DFT results

With HSE06 + SOC, we obtain for CaIr₂B₂ (space group Fddd, #70) a undoped Seebeck coefficient (a, 300 K) of -14 μV/K, a undoped Seebeck coefficient (a, 600 K) of -23 μV/K, a undoped Seebeck coefficient (a, 900 K) of -31 μV/K, a undoped Seebeck coefficient (b, 300 K) of 6 μV/K, a undoped Seebeck coefficient (b, 600 K) of 14 μV/K and a undoped Seebeck coefficient (b, 900 K) of 23 μV/K.
Calculations on α-MoB2 (space group P6/mmm) with r2SCAN meta-GGA (remark: has imaginary modes) yield a most imaginary phonon frequency of -119 cm-1 and a highest phonon frequency of 892 cm-1.
Calculations on WCl6 (space group P-3m1) with HSE06 hybrid DFT yield an electronic permittivity of 4.12, a refractive index of 2.03, a birefringence of 0.104, a reflectance below the gap of 0.116 and an electronic polarisability of 21.5 Å³ per formula unit.
With r2SCAN + SOC, we obtain for electrons in BaReH9 (space group P63/mmc) a Seebeck coefficient at 900 K (doping 1e+18 per cm³) of -709 μV/K, a Seebeck coefficient at 900 K (doping 1e+19 per cm³) of -511 μV/K, a Seebeck coefficient at 900 K (doping 1e+20 per cm³) of -317 μV/K and a Seebeck coefficient at 900 K (doping 1e+21 per cm³) of -147 μV/K.
Calculations on barium manganese niobate (space group P3̄m1, #164) (at a temperature of 300 K) with r2SCAN+U yield a cubic forces at classical thermal displacements percent of harmonic of 15, a four phonon percent of heat carrying phonons scattering of 10 and a tunnelling percent of conductivity of 17.
Calculations on holes in TlPO3 (space group P21/c) with HSE06 + SOC yield a Seebeck coefficient at 300 K (doping 1e+18 per cm³) of 753 μV/K, a Seebeck coefficient at 300 K (doping 1e+19 per cm³) of 554 μV/K, a Seebeck coefficient at 300 K (doping 1e+20 per cm³) of 357 μV/K and a Seebeck coefficient at 300 K (doping 1e+21 per cm³) of 165 μV/K.
With HSE06 hybrid DFT, we obtain for electrons in the conduction band of KPrTe₂ (space group R3̄m, #166) a Seebeck coefficient at 900 K (doping 1e+18 per cm³) of -669 μV/K, a Seebeck coefficient at 900 K (doping 1e+19 per cm³) of -471 μV/K, a Seebeck coefficient at 900 K (doping 1e+20 per cm³) of -277 μV/K and a Seebeck coefficient at 900 K (doping 1e+21 per cm³) of -112 μV/K.
With r2SCAN meta-GGA, we obtain for barium zinc diphosphate (space group P1̄, #2) an isochoric specific heat at 298 K of 0.490 J/(g K).